Calculated properties

[DD-PBE0 on HSE06 geometries] α-Al2O3 [No. 167], Cl–Y defect pair (Cl_O–Y_Al), charge +2, spin 1/2, about C1 symmetry, nucleus: O with 4 Al at 1.87 to 2.01 Å, 2.47 Å from the atom with the most spin (remark: the sign means little, as η is near 1): ¹⁷O C_Q = -1.28 MHz
[r2SCAN on HSE06 geometries] monoclinic HfO2 [P21/c], W on Hf's site next to interstitial H, charge +1, spin 1, about C1 symmetry, nucleus: O with 1 W at 2.01 Å and 2 Hf at 2.07 to 2.16 Å, 2.01 Å from the atom with the most spin: ¹⁷O C_Q = -2.14 MHz, atomic spin population (Voronoi partitioning) = 0.071 electrons